copper (Cu) (space group Fm-3m, cubic), B_i-O_i defect pair, supercell of 108 sites, d(B–O) = 2.81 Å, 2 host neighbors in common, CN(B–Cu) = 6, CN(O–Cu) = 6 by DFT (r2SCAN) -> excess relaxation volume of the pair over the two separated defects combined -0.3 Å3, greatest distance moved by a host atom 0.25 angstrom, B Bader charge -0.24 e, closest B-Cu contact 1.91 angstrom, O Bader charge -1.14 e, closest O-Cu contact 1.94 angstrom